First-principles data

| compound | functional | remark | result |
|---|---|---|---|
| film of ZrSi₂(021) on TiC(100) | r2SCAN+rVV10 | - | separation work 2.30 J/m2; shortest interfacial contact distance 1.83 angstrom; V_CPD 0.286 eV |
| Tl/InAlAs₂(001) | r2SCAN with HSE06 band edges | this method failed a lab check: a barrier's change between two contacts on one III–V crystal; this method failed a lab check: a barrier's change between two nitrides or other such compounds on Si or Ge | electron injection barrier 0.753 eV; hole injection barrier 0.608 eV |